Calculated properties

At the HSE06 level, Rb2AgNbS4 (space group #70) shows a calculated least direct gap of 3.15 eV. At the r2SCAN level, Co8H3 (space group #55) shows a net magnetic moment of 1.23 μB per atom. According to r2SCAN, LuPtGe (space group #187) has a density of 13.08 g/cm³, an energy above competing phases of 48 meV/atom, a cohesive energy of 5.76 eV/atom and a states at Fermi level of 0.36 per eV per atom. At the r2SCAN level, Fe3Be8Al (space group #122) shows a net magnetic moment of 0.47 μB per atom. According to r²SCAN+U, AlVO4 (aluminum vanadate) (space group #216) (spin polarisation off) has a density of 1.88 g/cm³. At the r2SCAN level, TiCrC2 (space group P63/mmc) shows a formation energy of -0.43 eV per atom. According to BEEF-vdW, CeSi2 (cerium disilicide) (space group #141) has a formation energy of -0.64 eV per atom. Experimentally, it has a formation enthalpy of -50 kcal/mol (298 K). According to PBE, Nb3Ir (space group Pm-3n) has a bulk modulus of 222 GPa. At the HSE06 level, LiCrO2 (space group Fd-3m) shows a calculated band gap of 4.97 eV. At the r²SCAN+rVV10 level, AgPbAuS2 (space group #15) shows a volume of 23.6 Å³ per atom. According to r2SCAN, BaSrI3 (space group #36) has a formation energy of -1.81 eV per atom. At the r2SCAN level, BaP2O6 (barium metaphosphate) (space group #122) shows a net magnetic moment of 0.00 μB per atom.